- Ba3 Hf1 O9 Sc2 [#164], +1% biaxial strain in the (0001) plane, other dimensions held: DFT (PBEsol) density of states within about 0.4 eV of the Fermi level 0.805 states/eV per atom, energy relative to the unstrained cell 2.442 meV/atom, mean in-plane stress, positive in tension 3.029 GPa